DFT results

According to r2SCAN meta-GGA, the niobium iron phosphide Nb4FeP (No. 124) has an average DOS within approximately ±0.4 eV of the Fermi level of 0.885 states/eV per atom.